At the hybrid DFT (HSE06) level, F in an interstitial position neighboring Ca at the Ga position in wurtzite GaN (#186) (charge -1, spin 1/2, about C1 symmetry, nucleus: Ga with 4 N at 1.89 to 1.94 Å, 1.89 Å from the atom with the most spin) (remark: the isotropic part lacks core polarization) shows a principal value of A(⁶⁹Ga) closest to zero of -112 MHz, a gallium-69 hyperfine parameter along the principal axis of second-strongest coupling of -127 MHz and a gallium-69 hyperfine parameter along the principal axis of strongest coupling of -129 MHz.